DFT results

* scheelite GdVO<sub>4</sub>: r2SCAN meta-GGA magnetization M 0.00 μB per atom
* LiInS2 (Pna21): HSE06, on the structure from r2SCAN HSE06 electronic dielectric constant 4.46
* Y<sub>3</sub>VO<sub>6</sub> (R-3): Meep, on r2SCAN+U with the gap of HSE06 ER of the wire-grid polarizer (WGP) at 193 nm 4.9 dB, wire-grid polarizer transmittance at 193 nm 72 %
* Cd<sub>5</sub>Te<sub>4</sub>S (R3m): strained cells' levels (r2SCAN, without spin-orbit coupling) valence-band deformation potential 2.3 eV